DFT results

Q: What does r²SCAN give for Sc3PdGa3Ge2 (P-62m)?
A: The absorptive part of the interband relative permittivity at 3 eV is 17 and the absorptive part of the interband relative permittivity at 5 eV is 9.8.

Task: estimate the r²SCAN result for SrYPt4 (F-43m) (remark: metallic, and in good metals electrons carry most of the heat).
Answer: ratio of bulk to shear moduli (K/G) 2.62, longitudinal sound velocity 4.11 km s⁻¹, vt 2.07 km s⁻¹, mean sound velocity vm 2.32 km s⁻¹, Debye temperature 258 K and minimum lattice thermal conductivity κ_min 0.64 W/(m K)

Q: What does r²SCAN give for Ba₂Rh₂Cu (Immm, orthorhombic)?
A: The reflectance at a wavelength of 450 nm is 46 %, the reflectance at a wavelength of 550 nm is 48 %, the reflectance at a wavelength of 633 nm is 50 % and the reflectance at a wavelength of 650 nm is 50 %.

Q: What does r²SCAN give for ScMgIr2Ga2 (P-3m1)?
A: The width of the energy range where the principal components of Re ε differ in sign is 0.00 eV and the ⟨ε2^inter⟩ (800–2500 nm) is 31.

Q: What does r2SCAN+rVV10 give for Rb3Nd2SmTe6 (C2/m) (remark: 4f levels left out)?
A: The hull distance is 0.0 meV per atom, the volumetric mass density is 5.24 g/cm3 and the heat of formation with spin-orbit effects included is -1.657 eV per atom.

Task: estimate the r2SCAN+rVV10 result for BaLaAuTeS₂ (Cmcm, orthorhombic).
Answer: calculated min. direct gap (incl. SOC) 1.30 eV

Task: estimate the r²SCAN result for Pd₈InSi₂ (C2/m, monoclinic).
Answer: formation energy from the elements -0.6 eV per atom

Q: What does r2SCAN+rVV10 give for iron(II) sulfide (Cmme, orthorhombic)?
A: The Vzz at the Fe nucleus is 4.33 ×10²¹ V/m², the EFG asymmetry (Fe) is 0.82, the Vzz at the S nucleus is -1.69 ×10²¹ V/m², the EFG asymmetry (S) is 0.71, the magnitude of the S quadrupole coupling constant is 2.83 MHz and the maximum sulfur nuclear quadrupole resonance (NQR) frequency is 1.53 MHz.

Q: What does r²SCAN give for Zr₂Pd₂P₃ (C2/m, monoclinic)?
A: The nearest-neighbour Pd–P distance is 2.31 Å and the nearest-neighbour Zr–P distance is 2.61 Å.

Q: What does r²SCAN give for Cu5ZnO8 (F-43m)?
A: The ratio of bulk to shear moduli (K/G) is 2.77, the longitudinal sound velocity is 6.77 km s⁻¹, the vt is 3.34 km s⁻¹, the mean sound velocity vm is 3.75 km s⁻¹, the Debye temperature is 518 K and the minimum lattice thermal conductivity κ_min is 1.6 W/(m K).

Task: estimate the r²SCAN result for LaRh2Al2 (I4/mmm).
Answer: Vzz at the La nucleus 5.67 ×10²¹ V/m², EFG asymmetry (La) 0.00, magnitude of the La quadrupole coupling constant 28.2 MHz, maximum lanthanum nuclear quadrupole resonance (NQR) frequency 6.05 MHz, Vzz at the Rh nucleus -6.50 ×10²¹ V/m² and EFG asymmetry (Rh) 0.00

Q: What does r2SCAN+rVV10 give for Tl₃CrS₃ (P2₁/m, monoclinic)?
A: The ratio of bulk to shear moduli (K/G) is 1.86, the longitudinal sound velocity is 2.79 km s⁻¹, the vt is 1.56 km s⁻¹, the mean sound velocity vm is 1.74 km s⁻¹, the Debye temperature is 179 K and the minimum lattice thermal conductivity κ_min is 0.40 W/(m K).

Task: estimate the r²SCAN result for Ni₂Ru₄Pt₃ (C2/m, monoclinic).
Answer: shortest Ru–Ru bond length 2.53 Å, nearest-neighbour Ni–Ru distance 2.56 Å, nearest-neighbour Ni–Pt distance 2.62 Å and nearest-neighbour Ru–Pt distance 2.69 Å

Q: What does HSE06 give for AuScSnTe3 (P21/m)?
A: The calculated direct band gap is 0.84 eV, the calculated Eg^SOC is 0.54 eV and the calculated min. direct gap (incl. SOC) is 0.74 eV.

Q: What does r²SCAN give for Ba₄ZnIr₃O₁₂ (R3̄m, rhombohedral)?
A: The density of states at the Fermi level with spin-orbit coupling is 0.54 per eV per atom.

Q: What does r²SCAN give for Nb₄MoRu (P4/mmm, tetragonal)?
A: The Vzz at the Mo nucleus is 0.30 ×10²¹ V/m², the EFG asymmetry (Mo) is 0.00, the magnitude of the Mo quadrupole coupling constant is 0.157 MHz, the maximum molybdenum nuclear quadrupole resonance (NQR) frequency is 0.047 MHz, the Vzz at the Ru nucleus is -5.29 ×10²¹ V/m² and the EFG asymmetry (Ru) is 0.00.